| Formula | Symmetry | Method | ρ_calc [g/cm3] | Energy relative to competing phases [meV per atom] | Crystal binding energy relative to isolated atoms [eV/atom] | Density of states at the Fermi energy [per eV per atom] |
|---|---|---|---|---|---|---|
| CrTe4V | P2/m | r2SCAN+rVV10 | 6.48 | 16 | 3.56 | 0.12 |